{"compound": "V_O defect in the interface region of a-Al2O3 on a-InGaZn4O7", "system": "in the amorphous Al2O3, 0.4 Å away from interface 2", "method": "TASK", "remark": "one site in one model; a metastable level in HSE06; the defect moves or rebonds away from this site; the same calculation in HSE06 missed its lab check", "+1/0 CTL referenced to the VBM of amorphous InGaZn4O7 [eV]": 1.53}
{"compound": "N on O's site near the interface of amorphous HfO2 on amorphous InGaZn4O7", "system": "1.7 Å into the amorphous HfO2 from interface 2, at a site bonded to 3 Hf", "method": "hybrid DFT (HSE06)", "remark": "one site in one model; a metastable level; includes a wider rearrangement of the stack; not converged with the cell's size; this method missed its lab check", "+5/+4 CTL referenced to the VBM of amorphous InGaZn4O7 [eV]": 2.28, "EC − Et (+5/+4, a-InGaZn4O7) [eV]": 0.19, "+5/+4 CTL referenced to the VBM of amorphous HfO2 [eV]": 2.25, "EC − Et (+5/+4, a-HfO2) [eV]": 3.30}